Calculated properties

- Ag3 Fe5 O10 Se4 Sr6 (C222): r2SCAN meta-GGA nearest neighbours (Fe–O) 1.86 Å, nearest neighbours (Sr–O) 2.51 Å, nearest neighbours (Fe–Se) 2.66 Å, nearest neighbours (Ag–Se) 2.73 Å
- Au4 Bi1 Pd4 (I4/mmm): r2SCAN meta-GGA nearest neighbours (Pd–Pd) 2.85 Å, nearest neighbours (Au–Au) 2.86 Å, nearest neighbours (Pd–Bi) 2.90 Å
- Au1 Si2 Y2 (P4/mbm): r2SCAN meta-GGA nearest neighbours (Si–Si) 2.39 Å, nearest neighbours (Au–Si) 2.72 Å, nearest neighbours (Y–Si) 2.91 Å
- Br1 F2 Mn1 Na1 (P21/m): r²SCAN+U nearest neighbours (Mn–F) 2.03 Å, nearest neighbours (Na–F) 2.24 Å, nearest neighbours (Mn–Br) 2.60 Å
- Bi2 O1 Se2 (Ibam): r2SCAN meta-GGA nearest neighbours (Bi–O) 2.36 Å, nearest neighbours (Bi–Se) 2.76 Å
- Co3 Ge2 Sc1 (C2/m): r2SCAN meta-GGA nearest neighbours (Co–Ge) 2.24 Å, nearest neighbours (Co–Co) 2.38 Å, nearest neighbours (Sc–Co) 2.84 Å, nearest neighbours (Sc–Ge) 2.88 Å
- La3CuSi2 (Pnma): r2SCAN meta-GGA nearest neighbours (Cu–Si) 2.52 Å, nearest neighbours (La–Cu) 3.05 Å, nearest neighbours (La–Si) 3.11 Å
- Au1 Ti1 Zn1 (P63/mmc): r2SCAN meta-GGA nearest neighbours (Au–Zn) 2.56 Å, nearest neighbours (Ti–Ti) 2.79 Å
- In5 Ni1 Sr1 (P4/mmm): r2SCAN meta-GGA nearest neighbours (Ni–In) 2.75 Å, nearest neighbours (Sr–In) 3.31 Å
- Ag1 Au1 Ba1 Mg1 (R3m): r2SCAN meta-GGA nearest neighbours (Mg–Au) 2.79 Å, nearest neighbours (Mg–Ag) 2.82 Å, nearest neighbours (Ba–Ag) 3.36 Å
- Br2 Cl5 Ge2 Tl3 (I4/mmm): r²SCAN+rVV10 nearest neighbours (Ge–Cl) 2.57 Å, nearest neighbours (Ge–Br) 2.76 Å, nearest neighbours (Tl–Br) 3.18 Å, nearest neighbours (Tl–Cl) 3.43 Å
- Cs2HgSnI4 (C2/m): r²SCAN+rVV10 nearest neighbours (Sn–I) 3.16 Å, nearest neighbours (Cs–Hg) 3.79 Å